{"formula": "Co(CO)3(NO) adsorbed on Si(100)-(2×1), with one H on each dimer atom", "case": "coverage 0.85 per nm², intact", "xc": "ωB97M-V//r2SCAN+rVV10", "remark": "not checked against measurements; at best metastable, as a reacted form is lower in r2SCAN+rVV10", "E_ad (negative values indicate attraction to the surface) [eV]": -0.38}
{"formula": "N2 adsorbate on the clean (0001) surface of ruthenium", "case": "non-dissociative adsorption, θ = 0.99 nm⁻²", "xc": "RPBE", "remark": "the same calculation in r2SCAN+rVV10 missed its lab check", "E_ad (negative values indicate attraction to the surface) [eV]": -0.34}
{"formula": "SiMe2(NMe2)2 adsorbed on bare α-Al2O3(0001)", "case": "coverage 0.73 per nm², intact", "xc": "ωB97M-V//r2SCAN+rVV10", "remark": "not checked against measurements; at best metastable, as a reacted form is lower in r2SCAN+rVV10", "E_ad (negative values indicate attraction to the surface) [eV]": -2.61}
{"formula": "B2H6 on clean monoclinic HfO2(-111)", "case": "non-dissociative adsorption, θ = 0.76 nm⁻²", "xc": "ωB97M-V//r2SCAN+rVV10", "remark": "not checked against measurements; at best metastable, as a reacted form is lower in r2SCAN+rVV10", "E_ad (negative values indicate attraction to the surface) [eV]": -0.63}
{"formula": "BuPO3H2 adsorbed on amorphous SiO2 with 2.1 OSiMe3 and 2.1 OH per nm²", "case": "non-dissociative adsorption, θ = 0.69 nm⁻²", "xc": "HSE06-D3//r2SCAN+rVV10", "remark": "not checked against measurements; one small patch, and a learned potential made the glass; the surface is metastable, as it has a lower form", "E_ad (negative values indicate attraction to the surface) [eV]": -1.51}
{"formula": "SiH2(NMe2)2 adsorbed on bare Mo(110)", "case": "coverage 0.89 per nm², intact", "xc": "r2SCAN+rVV10", "remark": "this method missed its lab check", "E_ad (negative values indicate attraction to the surface) [eV]": -3.52}
{"formula": "Ru(acac)3 adsorbed on amorphous Si3N4 with 4.3 NH2 and 4.3 NH per nm²", "case": "non-dissociative adsorption, θ = 0.43 nm⁻²", "xc": "r2SCAN+rVV10", "remark": "not checked against measurements; one small patch, and a learned potential made the glass; the surface is metastable, as it has a lower form", "E_ad (negative values indicate attraction to the surface) [eV]": -1.12}
{"formula": "H2O adsorbed on bare rutile TiO2(110)", "case": "coverage 0.87 per nm², intact", "xc": "r2SCAN+rVV10", "remark": "depends on the slab's thickness", "E_ad (negative values indicate attraction to the surface) [eV]": -1.13}